First-principles data

With TM, we obtain for a substitutional Li impurity at the Hf site in HfS₃ [P2₁/m, monoclinic] (1 of 8 replaced) a M_tot per cell of 1 Bohr magnetons and a maximum site-projected spin moment of 0.174 Bohr magnetons.
With GGA-PBEsol, we obtain for a neutral Ru-on-Ta antisite (14-fold site) in Ta3WRu2 [P4/mmm] (24-atom cell, from the pure elements) a defect formation enthalpy ΔHf of 1.3 eV.
Calculations on a substitutional Sn impurity at the Ga site in ordered In₀.₇₅Ga₀.₂₅Se [Pmm2, orthorhombic] (1 of 4 replaced) with r2SCAN+D3(BJ) (remark: doubtful) yield a substitution energy of 1.3 eV.
Calculations on Ti₄W₄C₅ [R3m, rhombohedral] with DFT-LDA yield a density of states within about 0.4 eV of the Fermi energy of 0.473 states/eV per atom.
With TASK, we obtain for a substitutional Er impurity at the Mo site in scheelite-type BaMoO₄ [I4₁/a, tetragonal] (1 of 4 replaced) a calculated width of the largest electronic gap close to EF of 2.392 eV and a calculated ε(lowest unoccupied) − ε(highest occupied) of 0.389 eV. In experiments on undoped BaMoO4 (scheelite, I41/a), the optical gap is 4.3 eV (powder, solid-state synthesis at 900 C, crystallite size 154 nm, UV-Vis absorption).
Calculations on the neutral Sr vacancy in SrMg₂InGe [I4mm, tetragonal] (simulation box of 25 atoms) with TM yield a density of states within about 0.4 eV of the Fermi energy of 0.286 states/eV per atom.
With DFT-LDA, we obtain for Hf₄Ir₃RhAs₄ [P-43m, cubic] a formation energy per atom of -0.9 eV/atom.
With r2SCAN meta-GGA, we obtain for ordered CdSe₀.₂₅S₀.₇₅ [Amm2, orthorhombic] a mean atomic volume of 28 Å³ per atom.